| Formula | Symmetry | Method | Remark | Excess enthalpy over a mechanical mixture of R3m PbSnSe2 and R3m PbSnS2 [meV per atom] |
|---|---|---|---|---|
| Pb3Sn3Se2S4 | P1 | revTPSS | doubtful: it includes the strain energy of another functional's geometry | 4.555 |